DFT results

Al–O cleavage reaction Al(OH)2(H2O)–OSi(OH)3 + H2O2 in water (aluminum silicate cluster model, O–O bond unbroken), 3 extra explicit H2O, [etchant] = 1 M, incoming ligand coordinates to the metal first by LC-ωPBE-D3(BJ)/SMD//B3LYP-D4 (remark: this method missed its lab check; the metal has fewer neighbors than in many solids, so may react far more easily than its film; the metal may hold too few waters; ωB97M-V's barriers on metals are below measured ones; forms with a further bridge, which can be much lower, were left out) => activation free energy at 25 °C (largest rise from the reactants or any earlier minimum) 52.7 kJ mol⁻¹, log10(k_Eyring/s⁻¹) per bond at 25 °C with 1 mol/L etchant 3.6
aqueous oxidation of the Ge-Ge bond of GeH2-Ge on an edge of a ten-atom cage cut from germanium and capped with H, as on a (100) face (a cluster model of germanium) by H2O2, single-step oxidation in 1 M etchant, 3 extra water molecules treated explicitly by PBE0-D3(BJ)/SMD//B3LYP-D4 (remark: this method missed its lab check; B3LYP-D4 and ωB97M-V disagree, so the saddle may be misplaced; ωB97M-V's barriers for Ge and SiGe are far above those from measured etch rates) => activation free energy at 25 °C (largest rise from the reactants or any earlier minimum) 148.2 kJ mol⁻¹, log10(k_Eyring/s⁻¹) per bond at 25 °C with 1 mol/L etchant -13.2